First-principles data

| Crystal | Space group | observed | Method | Highest mode slope [cm-1/GPa] | Highest mode Gruneisen parameter | Least Gruneisen parameter of modes from 50 cm-1 | Bulk modulus [GPa] |
|---|---|---|---|---|---|---|---|
| orthorhombic silicon phosphide | - | - | r2SCAN+rVV10 | 4.0 | 0.18 | -0.2 | 24 |
| selenium monosulfide | C2 | - | r2SCAN+rVV10 | 3.6 | 0.08 | -0.11 | 13 |
| Ca2HfO4 | Pbca | - | r2SCAN meta-GGA | 5.7 | 1.03 | -0.4 | 136 |
| SrRhGe3 | I4mm | - | r2SCAN meta-GGA | 5.1 | 1.94 | 1.3 | 89 |
| cuprous oxide | I4₁/amd | Cu2O (cuprite, Pn-3m): bulk modulus 110 GPa (low-temperature limit) | r2SCAN meta-GGA | 2.4 | 0.22 | -4.2 | 60 |
| Sr₂GdMoO₆ | P2₁/c | - | r2SCAN+U | 5.4 | 1.00 | 0.32 | 142 |
| ThPd2Si2 | I4/mmm | - | r2SCAN meta-GGA | 6.3 | 2.32 | 1.75 | 155 |
| barium manganese arsenide | I4/mmm | - | r2SCAN meta-GGA | 4.7 | 0.98 | 0.6 | 50 |
| Zn₂GeSiP₄ | I-4 | - | r2SCAN meta-GGA | 7.0 | 1.31 | -0.5 | 89 |
| CoRhF₆ | P-1 | - | r2SCAN+U | 4.5 | 0.28 | -0.15 | 36 |
| AgIn5S8 | F-43m | - | r2SCAN meta-GGA | 7.5 | 1.49 | 0.7 | 73 |
| TbCoO3 | Pnma | - | r2SCAN+U | 5.6 | 1.80 | 0.2 | 220 |
| ZnMoTeO6 | P21212 | - | r2SCAN+rVV10 | -1.7 | -0.11 | -0.3 | 64 |
| potassium jarosite (KFe₃(SO₄)₂(OH)₆) | - | - | r2SCAN+U | -15.1 | -0.20 | -1.3 | 49 |
| LaNi₂AsN | Cmcm | - | r2SCAN meta-GGA | 6.0 | 1.69 | 1.01 | 148 |
| Ge(TeO₃)₂ | P2₁/c | - | r2SCAN meta-GGA | -4.5 | -0.20 | -0.23 | 36 |
| BaAgSF | P4/nmm | - | r2SCAN meta-GGA | 5.6 | 1.10 | 1.1 | 58 |
| orthorhombic MnCoSi | - | - | r2SCAN meta-GGA | 3.7 | 1.37 | 0.4 | 162 |
| Sr3Fe3SbSi2O14 | P321 | - | r2SCAN+U | 4.2 | 0.43 | -2.9 | 101 |
| AgCuGa2O4 | P-6m2 | - | r2SCAN meta-GGA | 5.6 | 1.22 | -1.0 | 161 |
| Ca₆RuO₈ | Fm-3m | - | r2SCAN meta-GGA | 2.7 | 0.55 | 0.32 | 113 |
| Ta₅Ge₃ | I4/mcm | - | r2SCAN meta-GGA | 2.6 | 1.89 | 1.3 | 208 |
| BaMn(CO₃)F₂ | P6₃/m | - | r2SCAN+U | 6.2 | 0.27 | -0.1 | 64 |
| full-Heusler Rh₂MnGe | - | - | r2SCAN meta-GGA | 2.4 | 1.97 | 1.97 | 208 |